DFT results

At the DFT-HSE06 level, the (V_Si–H_i) defect complex in 4H-SiC (4H polytype, charge -2, spin 1/2, on the quasi-cubic site of Si, about C1 symmetry, nucleus: C with 4 Si at 1.87 to 1.90 Å, 2.91 Å from the atom with the most spin) shows an isotropic ¹³C hyperfine coupling constant of 16.7 MHz, a b(¹³C) (where A∥ = a + 2b) of 4.42 MHz, a site spin magnetisation (Voronoi-cell integration) of 0.040 electrons, a N_s↑ − N_s↓ in the atom's PAW sphere of 0.003 electrons and a spin-up minus spin-down p occupation in the atom's PAW sphere of 0.022 electrons.